{"formula": "HfVO4", "sg": "P2/c", "xc": "r²SCAN+U", "formation enthalpy [eV atom⁻¹]": -3.2}
{"formula": "MgZnSi₂As₄", "sg": "I4̄", "xc": "r2SCAN", "formation enthalpy [eV atom⁻¹]": -0.3}